Computed values

Calculations on wurtzite Al<sub>0.75</sub>Sc<sub>0.25</sub>N alloyed with Mg and Hf at 4.17% and 4.17% of the cation sites, respectively (stress-free, one quasi-random Al32Sc12Hf2Mg2N48 cell) with r2SCAN+rVV10 (remark: this method missed its lab check) yield an electromechanical coupling kt² of 18.5 %.